Compound  Case  Theory  Remark  Result
substitutional I at a site 2.2 Å below the W(110) surface  -  rev-vdW-DF2  -  I height above the topmost atoms of the clean surface -2.09 Å; off-site relaxation distance of iodine 0.08 Å; shortest I–W distance 2.74 Å; I Bader charge -0.40 e; maximum atomic displacement d_max in the host 0.13 Å
I substituting for one Ti atom at a depth of 4.7 Å in Si-terminated C54 TiSi2(111)  indices refer to a cell with a < b < c  rev-vdW-DF2  the clean surface is partly reconstructed  I height above the topmost atoms of the clean surface -4.94 Å; off-site relaxation distance of iodine 0.59 Å; shortest I–Si distance 2.52 Å; shortest I–Ti distance 2.83 Å; I Bader charge -0.48 e; maximum atomic displacement d_max in the host 0.63 Å
substitutional I at a site 3.0 Å below the Ru(10-10) surface  -  rev-vdW-DF2  -  I height above the topmost atoms of the clean surface -3.02 Å; off-site relaxation distance of iodine 0.02 Å; shortest I–Ru distance 2.72 Å; I Bader charge 0.18 e; maximum atomic displacement d_max in the host 0.15 Å
substitutional I at the Mo site 4.6 Å below the Si-terminated (10-11) surface of hexagonal MoSi2  -  rev-vdW-DF2  metastable, as a structure with a displaced host atom lies lower  I height above the topmost atoms of the clean surface -3.88 Å; off-site relaxation distance of iodine 0.75 Å; shortest I–Si distance 2.54 Å; shortest I–Mo distance 2.74 Å; I Bader charge -0.42 e; maximum atomic displacement d_max in the host 0.73 Å
I in place of one Al atom 5.4 Å below the Al-terminated Al3Ti(110) surface  -  rev-vdW-DF2  -  I height above the topmost atoms of the clean surface -5.25 Å; off-site relaxation distance of iodine 0.10 Å; shortest I–Ti distance 2.80 Å; shortest I–Al distance 2.83 Å; I Bader charge -1.18 e; maximum atomic displacement d_max in the host 0.29 Å
substitutional I at the W site 3.1 Å below the Si-terminated (112) surface of tetragonal WSi2  -  rev-vdW-DF2  metastable, as a structure with a displaced host atom lies over 1 eV lower  I height above the topmost atoms of the clean surface -2.37 Å; off-site relaxation distance of iodine 0.77 Å; shortest I–Si distance 2.70 Å; shortest I–W distance 2.78 Å; I Bader charge -0.26 e; maximum atomic displacement d_max in the host 0.85 Å
I in place of one Rh atom 0.2 Å below the Al/Rh-terminated RhAl(110) surface  I relaxes off the site  rev-vdW-DF2  -  I height above the topmost atoms of the clean surface 1.90 Å; off-site relaxation distance of iodine 2.38 Å; shortest I–Rh distance 2.75 Å; shortest I–Al distance 2.94 Å; I Bader charge -0.48 e; maximum atomic displacement d_max in the host 0.10 Å
I_Nb defect 4.1 Å beneath the Si-terminated (10-12) surface of NbSi2  iodine relaxes away from the ideal site  rev-vdW-DF2  a host atom moved far off its site  I height above the topmost atoms of the clean surface -3.26 Å; off-site relaxation distance of iodine 0.99 Å; shortest I–Si distance 2.65 Å; shortest I–Nb distance 2.80 Å; I Bader charge -0.36 e; maximum atomic displacement d_max in the host 1.34 Å
I in place of one Si atom 2.1 Å below the Ru/Si-terminated CsCl-type RuSi(110) surface  -  rev-vdW-DF2  -  I height above the topmost atoms of the clean surface -1.62 Å; off-site relaxation distance of iodine 0.51 Å; shortest I–Ru distance 2.51 Å; shortest I–Si distance 2.93 Å; I Bader charge 0.25 e; maximum atomic displacement d_max in the host 0.96 Å
substitutional I at a top-layer Si site of the Si-terminated CoSi2(111) surface  iodine relaxes away from the ideal site  rev-vdW-DF2  -  I height above the topmost atoms of the clean surface 0.95 Å; off-site relaxation distance of iodine 0.95 Å; shortest I–Co distance 2.65 Å; I Bader charge -0.14 e; maximum atomic displacement d_max in the host 0.09 Å
single I_Al defect 5.8 Å beneath the Al-terminated RuAl(100) surface  -  rev-vdW-DF2  -  I height above the topmost atoms of the clean surface -5.75 Å; off-site relaxation distance of iodine 0.05 Å; shortest I–Ru distance 2.59 Å; shortest I–Al distance 3.03 Å; I Bader charge 0.14 e; maximum atomic displacement d_max in the host 0.15 Å
I in place of one Rh atom 4.3 Å below the Rh(111) surface  -  rev-vdW-DF2  -  I height above the topmost atoms of the clean surface -4.30 Å; off-site relaxation distance of iodine 0.04 Å; shortest I–Rh distance 2.73 Å; I Bader charge 0.35 e; maximum atomic displacement d_max in the host 0.14 Å